Calculated properties

crystal, system, method, remark, result
near-interface N dangling bond back-bonded to three Ga for Si3N4 on polar GaN faces, "0.9 Å into the GaN from interface 2, the N face, (000-1), of GaN against Si3N4, total charge 0, reaction: N-H + H′2 → N-H′ + HH′", r2SCAN, one path at one site in one model; only H's modes are counted; not checked against measurements, "zero-point energy correction to the forward activation energy, with hydrogen -0.081 eV; zero-point correction to the forward migration or reaction barrier for ²H -0.057 eV; zero-point energy correction to the reverse barrier for hydrogen -0.113 eV; ΔZPE‡_rev (D) -0.080 eV; zero-point energy contribution to ΔE of reaction, with hydrogen 0.032 eV; zero-point vibrational energy (ZPVE) correction to the energy of reaction, deuterium case 0.022 eV"
the Σ11 (113)[1-10] symmetric tilt grain boundary in bcc Nb, -, RPBE, the same calculation in r2SCAN missed its lab check, γ_GB 1.078 J/m^2
Cu self-diffusion along the Σ9 (111)/(-1-15)[1-10] asymmetric tilt grain boundary in fcc Cu, -, RPBE, the same calculation in r2SCAN missed its lab check, Q along [1-10] (formation + migration) 0.90 eV; Q along [11-2] (formation + migration) 1.26 eV
Ru(CO)3⁻ + N2 channel of dissociative attachment to Ru(CO)3(N2) in the gas phase, -, ωB97M-V//ωB97X-D3(BJ), not checked against measurements, 0 K thermochemical limit for the reaction -0.78 eV
"aqueous conversion of [Sb(H2PO4)(OH)2(H2O)2] (roughly square pyramidal, singlet, ligand bound by 1 phosphoryl O, protonated at phosphoryl O ×2) to [Sb(H2PO4)(OH)2(H2O)] (seesaw, singlet, ligand bound by 1 phosphoryl O, protonated at phosphoryl O ×2)", "balanced by liquid water; ligand, in any protonation state: phosphate", PBE0-D3(BJ)/SMD//B3LYP-D4 with no outer waters, not checked against measurements, change in standard Gibbs free energy at 25 °C -4.0 kJ/mol
fcc Cu(111)/bcc Nb(110)/fcc Cu(111) trilayer with a spacer 4 atomic planes thick, "listed from the bottom up, matched at 14:10:14 surface cells, strained by up to 2.1%, each crystal's close-packed rows turned from the last one's by 9° then 9°, the two leads aligned", RPBE, the same calculation in r2SCAN missed its lab check; an idealized interface, Nb/upper Cu interface work of adhesion 2.53 J/m^2
"free-standing (101)-oriented anatase TiO2 film (I41/amd, 4 cation layers thick)", "at +2% biaxial strain, bare", r2SCAN+rVV10, not checked against measurements, "distance between cation planes 1 and 2, counting inward from the surface (average of top and bottom faces) 3.461 Å; distance between cation planes 2 and 3, counting inward from the surface (average of top and bottom faces) 3.433 Å"
rocksalt-structured Al0.83Sc0.17N with substitutional La at a cation fraction of 8.33%, "stress-free, one quasi-random Al36Sc8La4N48 cell", r2SCAN, the same calculation in r2SCAN+rVV10 missed its lab check, energy referenced to the wurtzite polymorph 367.9 meV per formula unit